DFT results

compound; symmetry; system; theory; remark; result
cubic B1 Co3 Sc1; Pm-3m, #221; -; BEEF-vdW; -; lowest q = 0 optical phonon frequency ν_opt (minus sign if imaginary) 121.6 cm⁻¹
monoclinic S2 Se2 Sn1 Ti1; Pm, #6; -; rVV10; -; lowest q = 0 optical phonon frequency ν_opt (minus sign if imaginary) 64.75 cm⁻¹
trigonal Hf2 S2 Se4 Sn1; P3m1, #156; -1.5% biaxial strain in the (0001) plane; PET-OMAD-S+D3(BJ) (machine-learned potential); -; volume per atom 21.8 A^3/atom
cubic Li3 Pd4 Sc1; Im-3m, #229; -; PET-OMAD-S (machine-learned potential); -; enthalpy of formation -0.56 eV/atom
monoclinic Br1 Cl1 H2 K4 O2; Pm, #6; -; HSE; -; calculated band gap 5.29 eV
orthorhombic ordered Cd0.5Hg0.25Zn0.25Se0.25S0.75; Pmm2, #25; -; HSE; -; enthalpy of formation -0.68 eV/atom
IrRh3In4; Im-3m; -; r²SCAN+SOC; -; volume per atom 16.5 A^3/atom
NbTa3; Immm; at 8 GPa; MS-B86bl; -; "DOS near E_F (about ±0.2 eV) 1.269 states/eV per atom; mean Fermi velocity ⟨v_F⟩ 4.886 10⁵ m/s"
tetragonal ordered Cs0.5Rb0.5BrF; I4mm, #107; -; GGA-PBEsol; -; enthalpy of formation -1.90 eV/atom
rhombohedral F6 Pb1 Pd1; R-3, #148; +2% biaxial strain in the (0001) plane; HSE; doubtful: it relaxed to a cell whose proportions differ from the given one's by over 8%; volume per atom 18.8 A^3/atom
tetragonal Li1 Mo1 O4 Rb1; I-4, #82; -; EV93; -; calculated band gap 4.67 eV
hexagonal ordered Zr2Se0.5S0.5; P-6m2, #187; -; HSE; doubtful: the average over energy may be far from the value at the Fermi level itself, and can even change the other way; DOS near E_F (about ±0.2 eV) 0.388 states/eV per atom
cubic Br3 In1 Mg1; Pm-3m, #221; -; GAM; -; "direction-averaged optical dielectric constant 4.131; zero-frequency electronic refractive index (directional average) 2.033; birefringence (n_e − n_o) 0.000"
tetragonal Ni1 Rh1 Ti2; P4/mmm, #123; -; GGA-PBEsol; -; "density ρ 7.764 g/cm^3; average nearest-neighbor distance 2.596 Å; cell parameter a 2.958 Å; lattice parameter c 6.289 Å; mean bond length between the Ti site and its 8 nearest neighbours 2.617 Å"
TiVWCo; Imm2; -; HSE; -; DOS near E_F (about ±0.4 eV) 0.390 states/eV per atom
SrPt2Ga3; P6/mmm; -; r²SCAN; -; "DOS near E_F (about ±0.2 eV) 0.560 states/eV per atom; arithmetic mean of the Voigt and Reuss shear moduli 36.73 GPa; VRH-averaged elastic modulus E 98.80 GPa; elastic constant C11 135.5 GPa; elastic constant C12 65.53 GPa; elastic constant C13 96.94 GPa"
cubic ordered SrTe0.25S0.75; Pm-3m, #221; -; rSCAN; -; conduction-band effective mass 0.40 mₑ
ZrGa2Al; P4/mmm; -; PET-MAD-S 1.6 (machine-learned potential); -; bulk modulus B_0 78 GPa
orthorhombic Ge1 Hf1 Mo1; Pnma, #62; +0.5% biaxial strain in the (010) plane; r²SCAN; -; "DOS near E_F (about ±0.4 eV) 0.422 states/eV per atom; strain-induced change in total energy 0.722 meV per atom; mean in-plane stress (negative in compression) 1.341 GPa"
In; R-3m; -; HSE12s; -; DOS near E_F (about ±0.4 eV) 0.345 states/eV per atom
YP5; P21/m; -0.8% uniaxial strain along [010]; HSE; -; "longest Y bond length in the first coordination shell 3.033 Å; average strain perpendicular to the loading direction 0.198 %"
Na2PbHgCl6; R3; -; GGA-PBEsol; -; calculated minimum direct band gap 2.640 eV
tetragonal In2 Lu1 N4 Sc1; I4/mmm, #139; at 8 GPa; r²SCAN+D3(BJ)-ATM+SOC; -; calculated band gap 0.95 eV
triclinic ordered MgAs0.5P3.5; P1, #1; +2% biaxial strain in the (001) plane, other dimensions held; GGA-PBEsol; -; lowest q = 0 optical phonon frequency ν_opt (minus sign if imaginary) 101.5 cm⁻¹
rhombohedral As1 Sb3 Se2 Te4; R3m, #160; -; mBEEF; doubtful: it includes the strain energy of another functional's geometry; enthalpy of formation -0.10 eV/atom
monoclinic Hf1 La2 Mg1 O6; C2/m, #12; -; GGA-PBEsol; -; bulk modulus B_0 144 GPa
orthorhombic Br3 Cl1 Cs2 Pd1; Amm2, #38; -; LC-ωPBE; -; "calculated minimum direct band gap 8.293 eV; arithmetic mean of the Voigt and Reuss shear moduli 5.51 GPa; VRH-averaged elastic modulus E 13.71 GPa; Poisson's ratio ν_H in the Hill approximation 0.244; longitudinal wave velocity of the polycrystalline aggregate 2.107 km s⁻¹; v_t (polycrystal) 1.226 km s⁻¹"
CaZrSb; P4/nmm; -; r²SCAN+SOC; -; DOS near E_F (about ±0.2 eV) 0.307 states/eV per atom
tetragonal Ba2 Br2 Ca1 Cl1 Sb1; P4/mmm, #123; -; GGA-PBEsol; -; enthalpy of formation -1.85 eV/atom
2H-ScCuO2; -; +2.25% shear strain between [0001] and [11-20]; r²SCAN; doubtful: differences from other cells or methods may come from unequal k-meshes, smearings or other settings; "mean κ_lat (T = 300 K) 23.60 W/m-K; in-plane (⊥ c) lattice thermal conductivity at room temperature 20.86 W/m-K; c-axis lattice thermal conductivity at room temperature 29.08 W/m-K; κ_l,avg (300 K, no isotope scattering) 24.26 W/m-K"
KAgSiF6; P312; on the lattice of RbAgSiF6; HSE; -; calculated minimum direct band gap 5.341 eV
Sc2InYN4; R-3m; -; MS1; -; conduction-band effective mass 0.42 mₑ